DFT results

compound & space group & theory & result \\
\hline
SnPtTe4 & Imma & LDA & density of states N(E) averaged over approximately E$_F$ ± 0.4 eV 0.490 states/eV per atom \\
AlAu & P4/nmm & HSEsol & density of states N(E) averaged over approximately E$_F$ ± 0.4 eV 0.233 states/eV per atom \\
Sc3Ir3Co3AlIn2 & Imm2 & r2SCAN & density of states N(E) averaged over approximately E$_F$ ± 0.4 eV 0.372 states/eV per atom; maximum zone-centre vibrational frequency of the computational cell 323.0 cm^-1; energy relative to the composition-weighted average of ScIrCoAl and ScIrCoIn in their F$\bar{4}$3m forms 0.863 meV/atom \\
HfSc2Mn3Ge3 & Amm2 & r2SCAN & density of states N(E) averaged over approximately E$_F$ ± 0.4 eV 0.583 states/eV per atom; DOS spin polarization near E$_F$ -38.11 %; maximum zone-centre vibrational frequency of the computational cell 249.9 cm^-1; largest local spin magnetic moment μ$_{spin}$ 3.714 μB; energy relative to the composition-weighted average of ScMnGe and HfMnGe in their P$\bar{6}$2m forms 4.875 meV/atom \\